Computed values

O$_{8}$RuS$_{2}$Tl (R$\bar{3}$) by r2SCAN shifted to the HSE06 gap => refractive index at 589 nm (across c) 1.90, refractive index at 589 nm (along c) 1.87
Cl$_{8}$GaKPu$_{2}$ (P2/m) by r2SCAN+rVV10 => electron mass (normal to the ab plane) 9.6 m_e, electron mass (along b) 12 m_e
CeNiO$_{6}$Pu (P$\bar{3}$1c) by r2SCAN+U => sizes of spin moments (with spin-orbit coupling, Ni) 1.65 μB, sizes of spin moments (with spin-orbit coupling, Pu) 1.81 μB, net spin moment (with spin-orbit coupling) 3.78 μB per formula unit
Br$_{9}$Cs$_{3}$Mo$_{2}$ (P6$_{3}$/mmc) by r2SCAN+U+rVV10 shifted to the HSE06 gap => refractive index at long wavelengths 1.95, electronic permittivity 3.80, refractive index at 589 nm 2.02, birefringence at long wavelengths 0.019, birefringence at 589 nm 0.024, Abbe number 19
BaO$_{9}$S$_{3}$ (P2$_{1}$) by r2SCAN => bulk modulus 27 GPa
Cs$_{2}$Te$_{4}$U (I4/mmm) by r2SCAN+rVV10 => field gradient Vzz (Cs) -0.38 ×10²¹ V/m², field gradient's asymmetry (Cs) 0.00, quadrupole coupling size (Cs) 0.032 MHz, highest NQR line (Cs) 0.007 MHz
C$_{6}$H$_{15}$NO$_{8}$ (P2$_{1}$) by r2SCAN+rVV10 => electrons per atom (filled shells, N 2p) 3.9, band centre from the valence band top (filled shells, N 2p) -6.78 eV
AgTa4S8 (Pm) by r2SCAN+rVV10 => states at the Fermi level per eV per atom of its element (Ag 4d) 0.050, states at the Fermi level per eV per atom of its element (Ta 5d) 0.88, states at the Fermi level per eV per atom of its element (S 3p) 0.13
N$_{2}$Sc$_{3}$Sn$_{2}$Ti (P3m1) by r2SCAN => shear modulus 84.5 GPa, Young's modulus 207 GPa, Poisson ratio 0.23, density 5.74 g/cm³, hydrostatic bulk modulus 126 GPa, universal anisotropy index 0.02
Au$_{5}$Ca$_{2}$Si$_{2}$ (P4/mmm) by r2SCAN => elastic constant (C11) 119 GPa, elastic constant (C12) 66.8 GPa, elastic constant (C13) 81.1 GPa, elastic constant (C33) 125 GPa, elastic constant (C44) 4.3 GPa, elastic constant (C66) 15.9 GPa
AgGa$_{5}$Sr$_{2}$ (Cmcm) by r2SCAN => resistivity times mean free path along worst axis 50.8 ×10⁻¹⁶ Ω m²
HgGaAlS4 (I-4) by r2SCAN => electron effective mass 0.25 electron masses
Y$_{3}$Zn (Immm) by r2SCAN => field gradient Vzz (Zn) 1.00 ×10²¹ V/m², field gradient's asymmetry (Zn) 0.61, quadrupole coupling size (Zn) 2.95 MHz, highest NQR line (Zn) 0.833 MHz
CaMg$_{2}$N$_{4}$W (Pmn2$_{1}$) by r2SCAN => hydrostatic bulk modulus 113 GPa
AuIrNb$_{2}$ (P4/mmm) by r2SCAN => bulk modulus 223 GPa
AlInNa$_{2}$Te$_{4}$ (I$\bar{4}$) by HSE06 => computed band gap 2.54 eV